At the DFT-r2SCAN level, an In atom (with a share of the trapped electrons; neighbours O at 2.06, 2.20 and 2.25 Å; nearest metal Zn at 2.48 Å; 4.01 Å from the defect) at interstitial H (charge -1; as a hydroxyl; nearest metals Zn at 2.2 Å, Zn at 2.4 Å, In at 2.8 Å, Ga at 2.9 Å and Zn at 3.1 Å) in amorphous InGaZnO4 (remark: such values missed their lab check, which had only other elements; a learned potential made the glass; metals trap two of the electrons, and in HSE06 such forms are almost never as stable as charge +1; includes a lasting rearrangement of the glass) shows a C_Q(¹¹⁵In) of -420 MHz and an EFG asymmetry parameter η of 0.35.
At the DFT-r2SCAN level, an In atom (bonded to 6 O; 3.30 Å from the defect) at interstitial H (charge +1; as a hydroxyl; nearest metals Ga at 2.4 Å, In at 2.6 Å, In at 2.9 Å, In at 3.1 Å and In at 3.3 Å) in amorphous indium gallium zinc oxide with an atomic ratio of In:Ga:Zn = 10:1:1 (remark: such values missed their lab check, which had only other elements; a learned potential made the glass; includes a lasting rearrangement of the glass) shows a C_Q(¹¹⁵In) of 327 MHz and an EFG asymmetry parameter η of 0.51.
At the HSE06 on r²SCAN geometries level, an In atom (bonded to 5 O; to 6 O without the defect; 2.64 Å from the defect) at an O vacancy (charge +2; the missing O was bonded to 3 In; nearest metals In at 2.2 Å, In at 2.4 Å, In at 2.6 Å, In at 3.2 Å and Zn at 3.3 Å) in indium zinc oxide (amorphous, 2 In per 1 Zn) (remark: such values missed their lab check, which had only other elements; a learned potential made the glass; the sign means little, as η is near 1) shows a C_Q(¹¹⁵In) of -208 MHz.
According to LAK on r²SCAN geometries, an In atom (bonded to 5 O; 3.70 Å from the defect) at an O vacancy (charge 0; the missing O was bonded to 2 In, 1 Ga and 1 Zn; nearest metals In at 1.4 Å, Ga at 1.7 Å, Zn at 2.5 Å, In at 2.5 Å and In at 3.7 Å) in amorphous In-Ga-Zn oxide (In:Ga:Zn = 3:1:1) (remark: such values missed their lab check, which had only other elements; a learned potential made the glass) has a C_Q(¹¹⁵In) of 181 MHz.
At the LAK on r²SCAN geometries level, an In atom (bonded to 5 O; 2.77 Å from the defect) at an O vacancy holding two H (charge 0; as two H on metals; the missing O was bonded to 4 In; nearest metals In at 2.1 Å, In at 2.2 Å, In at 2.6 Å, In at 2.6 Å and In at 3.5 Å) in amorphous In-Ga oxide (In:Ga = 2:1) (remark: such values missed their lab check, which had only other elements; a learned potential made the glass) shows a C_Q(¹¹⁵In) of 197 MHz.
According to LAK on r²SCAN geometries, an In atom (bonded to 5 O; 2.56 Å from the defect) at interstitial H (charge -1; as H on metal; nearest metals In at 1.9 Å, In at 2.2 Å, In at 2.5 Å, In at 2.6 Å and Zn at 3.2 Å) in amorphous indium gallium zinc oxide with an atomic ratio of In:Ga:Zn = 4:1:1 (remark: such values missed their lab check, which had only other elements; a learned potential made the glass; usually not the lowest form at this charge; includes a lasting rearrangement of the glass; the sign means little, as η is near 1) has a C_Q(¹¹⁵In) of -262 MHz.
According to HSE06 on r²SCAN geometries, an In atom (bonded to 5 O; 3.56 Å from the defect) at interstitial H (charge -1; as a hydroxyl; nearest metals Zn at 2.3 Å, Zn at 2.6 Å, Zn at 2.6 Å, Zn at 2.6 Å and Zn at 2.7 Å) in indium zinc oxide (amorphous, 1 In per 2 Zn) (remark: such values missed their lab check, which had only other elements; a learned potential made the glass; it may ionize in a larger cell; metals trap two of the electrons, and in HSE06 such forms are almost never as stable as charge +1; the sign means little, as η is near 1) has a C_Q(¹¹⁵In) of 162 MHz.
At the LAK on r²SCAN geometries level, an In atom (bonded to 5 O; to 6 O without the defect; 2.37 Å from the defect) at an O vacancy holding one H (charge +1; as H on metal; the missing O was bonded to 3 In and 1 Ga; nearest metals Ga at 1.8 Å, In at 2.4 Å, In at 2.5 Å, In at 2.5 Å and Ga at 3.6 Å) in amorphous indium gallium zinc oxide with an atomic ratio of In:Ga:Zn = 2:1:2 (remark: such values missed their lab check, which had only other elements; a learned potential made the glass) shows a C_Q(¹¹⁵In) of 112 MHz.
According to DFT-r2SCAN, an In atom (bonded to 6 O; 3.89 Å from the defect) at interstitial H (charge -1; as H on metal; nearest metals In at 1.8 Å, In at 1.9 Å, Ga at 2.7 Å, Ga at 3.2 Å and In at 3.4 Å) in amorphous In-Ga-Zn oxide (In:Ga:Zn = 2:2:1) (remark: such values missed their lab check, which had only other elements; a learned potential made the glass; usually not the lowest form at this charge; the sign means little, as η is near 1) has a C_Q(¹¹⁵In) of 154 MHz and an EFG asymmetry parameter η of 0.98.
At the LAK on r²SCAN geometries level, an In atom (bonded to 6 O; 2.96 Å from the defect) at interstitial H (charge -1; as H on metal; nearest metals Ga at 1.5 Å, In at 3.0 Å, In at 3.0 Å, Ga at 3.1 Å and Ga at 3.2 Å) in indium gallium oxide (amorphous, 1 In per 2 Ga) (remark: such values missed their lab check, which had only other elements; a learned potential made the glass; usually not the lowest form at this charge) shows a C_Q(¹¹⁵In) of 201 MHz.
According to DFT-r2SCAN, an In atom (bonded to 5 O; 2.65 Å from the defect) at an O vacancy holding two H (charge +2; as one H on metal and a hydroxyl; the missing O was bonded to 3 In; nearest metals In at 2.1 Å, In at 2.1 Å, In at 2.3 Å, In at 3.4 Å and In at 3.6 Å) in amorphous In-Zn oxide (In:Zn = 5:1) (remark: such values missed their lab check, which had only other elements; a learned potential made the glass; includes a lasting rearrangement of the glass) has a C_Q(¹¹⁵In) of 255 MHz and an EFG asymmetry parameter η of 0.52.
At the DFT-r2SCAN level, an In atom (bonded to 6 O at 2.13 to 2.39 Å) in amorphous indium gallium zinc oxide with an atomic ratio of In:Ga:Zn = 5:1:3 (defect-free quenched configuration #2) (remark: such values missed their lab check, which had only other elements; a learned potential made the glass) shows a C_Q(¹¹⁵In) of -139 MHz and an EFG asymmetry parameter η of 0.53.